1. Ba3Ge8Si4O27 (C2): HSE06 average volume per atom 12.8 Å³/atom
2. strontium silver oxide (Sr2AgO3) (Immm, orthorhombic): r2SCAN average volume per atom 15.7 Å³/atom
3. Sc-Ru-In compound Sc4Ru3In (P4/mmm, tetragonal): r2SCAN average volume per atom 17.6 Å³/atom
4. Mn-Pd-Sn compound Mn2Pd5Sn (Pbam, orthorhombic): r2SCAN average volume per atom 15.6 Å³/atom
5. BaPd2Pt6HgSi8 (P1, triclinic): r2SCAN average volume per atom 18.1 Å³/atom
6. CaLu2Rh2GeSi2 (Cmcm): r2SCAN average volume per atom 18.8 Å³/atom
7. Sn5Ge (P42/n): r2SCAN average volume per atom 34.1 Å³/atom
8. KLiCu2Si4O12 (C2/m): r2SCAN+U average volume per atom 11.8 Å³/atom
9. Ti3C (P-6m2), no spin: r2SCAN average volume per atom 14.3 Å³/atom
10. CsBOTe (R-3c, rhombohedral): r2SCAN+rVV10 average volume per atom 34.8 Å³/atom
11. Ca-Pt-Al compound CaPt2Al (Cmcm, orthorhombic): r2SCAN average volume per atom 18.3 Å³/atom
12. Fe-Pt-Ga compound FePt4Ga3 (R3, rhombohedral): r2SCAN average volume per atom 14.8 Å³/atom